First-principles data

germanium carbide (GeC) (space group No. 10), two-dimensional crystal, 2-layer by LDA -> work function Φ 4.62 eV
Ga$_{6}$NP$_{2}$As$_{3}$ (space group No. 5) by PBEsol -> calculated largest energy gap near the Fermi level 0.344 eV, calculated HOMO-LUMO energy gap ΔE$_{HL}$ 0.344 eV
LiZrRhPb (space group F-43m), neutral Zr vacancy, 32-atom cell, from the pure elements by HSE06 (remark: doubtful: it includes the strain energy of another functional's geometry) -> formation enthalpy 2.40 eV
Hf$_{2}$TaS$_{4}$Se$_{2}$ (space group No. 164), Sb replacing S (Sb$_{\mathrm{S}}$) (site 2 of 2), substituted fraction x = 1/16 by rVV10 -> energy of substitution 3.14 eV
Cs2PdH2 (space group Pnnm), (001) surface, 8.1 Å film by HSE06 -> z$_{max}$ − z$_{min}$ of the slab's atomic positions 5.496 angstrom, shortest interatomic distance 1.682 angstrom
Cs$_{2}$TlRuF$_{6}$ (space group No. 225), (110) slab, thickness t = 13.0 Å by r2SCAN+D3(BJ)-ATM -> surface energy γ 0.17 J/m^2
orthorhombic calcium metagermanate perovskite, Pd replacing Ca (Pd$_{\mathrm{Ca}}$), substituted fraction x = 1/8 by MACE-MPA-0 (machine-learned potential) -> energy of substitution 7.74 eV
IrRh$_{2}$Ni$_{2}$Al$_{5}$ (space group No. 160), (11$\bar{2}$0) slab, thickness t = 8.3 Å by PET-OMat-S (machine-learned potential) -> surface energy γ 1.57 J/m^2
Co$_{2}$Pd$_{2}$Ni (space group No. 160) by r2SCAN -> density of states within about 0.2 eV of the Fermi energy 1.043 states/eV per atom, spin polarization ratio near the Fermi energy -66.71 %, maximum site-projected spin moment 1.987 Bohr magnetons
Y$_{2}$FePt$_{3}$Ge$_{4}$ (space group No. 115), Ir replacing Pt (Ir$_{\mathrm{Pt}}$) (4-fold site), substituted fraction x = 1/12 by HSE06 -> density of states within about 0.4 eV of the Fermi energy 0.332 states/eV per atom
TiNbMo$_{2}$N$_{4}$ (space group No. 187), neutral vacancy on the Nb sublattice (V$_{\mathrm{Nb}}$), 32-atom simulation cell, with respect to the elemental phases by HSE06 (remark: doubtful: it includes the strain energy of another functional's geometry) -> formation enthalpy 4.58 eV
Ag$_{9}$Cu (space group No. 83), (101) slab, thickness t = 10.1 Å by rev-vdW-DF2 (remark: doubtful: the k-mesh, or the interpolation on it, may be too coarse) -> density of states within about 0.2 eV of the Fermi energy 0.298 states/eV per atom
rutile tungsten(IV) oxide (space group No. 136), (101) slab, thickness t = 4.7 Å by PET-OMAD-S (machine-learned potential) -> surface energy γ 1.36 J/m^2
MgBi$_{2}$Te$_{4}$ (space group No. 166), two-dimensional crystal, layer count 1 by r2SCAN+D3(BJ) -> electron affinity 3.90 eV
Ca$_{2}$Au$_{3}$Bi (space group No. 191), Zr replacing Ca (Zr$_{\mathrm{Ca}}$) (next to 12 Au and 2 Ca), substituted fraction x = 1/12 by HSE06 (remark: doubtful) -> energy of substitution 0.59 eV
Ta$_{8}$V (space group No. 139) by r2SCAN -> cell parameter a 9.819 angstrom, lattice parameter c 3.277 angstrom, ρ 15.75 g/cc, mean nearest-neighbour distance 2.800 angstrom, shortest interatomic distance 2.779 angstrom
fcc Ir (space group Fm-3m), (311) surface, 10.4 Å film by HSE03 -> work function Φ 5.33 eV [expt.: Ir (Fm-3m): work function 5.67 eV (one particular crystal face)]
Sc5Sn3 (space group P63/mcm), neutral Sn vacancy, 32-atom cell by HSE06 -> density of states within about 0.4 eV of the Fermi energy 0.556 states/eV per atom
Sc4As3Se (space group Pm-3m) by MS2 -> mean atomic volume 20.4 Å³ per atom
Ba$_{2}$Nb$_{5}$O$_{9}$ (space group No. 123), Lu replacing Ba (Lu$_{\mathrm{Ba}}$), substituted fraction x = 1/4 by MS-PBEl -> density of states within about 0.4 eV of the Fermi energy 0.239 states/eV per atom
Nb4Au (space group C2/m), (100) surface, 6.7 Å film by r2SCAN -> surface energy γ 3.28 J/m^2
WTiSiC$_{3}$ (space group No. 156) by PBEsol -> density of states within about 0.2 eV of the Fermi energy 0.377 states/eV per atom, C$_{11}$ 342.3 GPa, C$_{12}$ 145.6 GPa, C$_{13}$ 131.9 GPa, C$_{33}$ 400.8 GPa, C$_{44}$ -4.93 GPa
MoSSe, P replacing S (P$_{\mathrm{S}}$) in a sheet, substituted fraction x = 1/12 by LDA (remark: doubtful) -> electron affinity 5.92 eV
zircon-type scandium orthovanadate, Te replacing vanadium (Te$_{\mathrm{V}}$), substituted fraction x = 1/8 by optB88-vdW+U -> total spin magnetic moment of the cell 0.997 Bohr magnetons, maximum site-projected spin moment 0.143 Bohr magnetons
Sr$_{2}$LaF$_{8}$ (space group No. 71) by PBEsol -> density of states within about 0.4 eV of the Fermi energy 0.454 states/eV per atom, isotropic shear modulus μ (Hill approximation) 35.11 GPa, Young's modulus (Voigt–Reuss–Hill average) 90.23 GPa, Poisson's ratio (Hill) 0.285, polycrystalline P-wave velocity 4.754 km/s, S-wave velocity of the polycrystalline material 2.607 km/s
Pb4SnTe5 (space group I4/mmm), (100) surface, 9.1 Å film by HSEsol -> calculated lowest direct bandgap 1.088 eV [expt.: Pb0.8Sn0.2Te (alloy, Fm-3m): band gap 0.21 eV (300 K, p-type, near-surface region, from extrapolation of capacitance curve, electrolyte capacitance-voltage)]
TiCr2 (space group Fd-3m), Ta substituting for Ti, 1 in 8 by AM05 (remark: doubtful: it includes the strain energy of another functional's geometry) -> energy of substitution -0.21 eV
Sr$_{2}$CdTeO$_{6}$ (space group No. 12), (010) slab, thickness t = 8.6 Å by r2SCAN -> surface energy γ 1.16 J/m^2
NiAu4Ag (space group P4/mmm), neutral Au vacancy (next to 4 Ag and 8 Au), 24-atom cell, from the pure elements by WC (remark: doubtful: it includes the strain energy of another functional's geometry) -> formation enthalpy 1.21 eV
ScZrP$_{2}$ (space group No. 166), (11$\bar{2}$0) slab, thickness t = 7.4 Å by r2SCAN+SOC -> work function Φ 3.96 eV
HfFeRhAl (space group No. 216), (110) slab, thickness t = 10.8 Å by LDA -> work function Φ 4.40 eV
LaLu3Te2SeS (space group Pm) by r2SCAN -> ρ 8.355 g/cc, mean nearest-neighbour distance 2.788 angstrom, cell parameter a 7.237 angstrom, lattice constant b 4.072 angstrom, lattice parameter c 7.329 angstrom, cell angle beta (conventional cell) 108.6 deg